Computed values

gaseous AcOnBu, name: butyl acetate | ωB97M-V//ωB97X-D3(BJ) (remark: not checked against measurements) | adiabatic ionization energy (the cation is rearranged) 8.89 eV
a free-standing (211) film of 5 cation layers cut from antipolar orthorhombic (Pbca) HfO2, indexed on a 10.0 × 5.2 × 5.0 Å cell, with 4 H2O taken up on each face per 89 Å² cell | r2SCAN on r2SCAN+rVV10 geometries (remark: the same calculation in r2SCAN+rVV10 missed its lab check) | surface energy (mean of both faces, relative to the crystal and free H2O at 0 K) 0.37 J/m2 | energy change from the bare film (per H2O taken up, negative if favorable) -1.408 eV
gas-phase SiF2ClI fragmenting into SiF2Cl and atomic iodine | r2SCAN-D4//ωB97X-D3(BJ) (remark: not checked against measurements) | bond dissociation energy at 0 K 3.20 eV
H-terminated Si0.5Ge0.5(100)-(2×1) with one H per dimer atom, reaction Si-H* + Zr(NMe2)4 → Si-Zr(NMe2)3* + HNMe2 (ligand exchange on a hydrogen-ended surface), 1.22 nm² simulation cell | transition-state theory on rev-vdW-DF2//r2SCAN+rVV10 (remark: not checked against measurements; a lower path may exist; one random arrangement of the alloy) | log10 of the rate constant of crossing the barrier in s⁻¹ (from the adsorbed state, 100 °C) 7.2 | log10 of the rate constant of crossing the barrier in s⁻¹ (from the adsorbed state, 200 °C) 8.4 | log10 of the rate constant of crossing the barrier in s⁻¹ (from the adsorbed state, 300 °C) 9.2 | log10 of the rate constant of crossing the barrier in s⁻¹ (from the adsorbed state, 400 °C) 9.7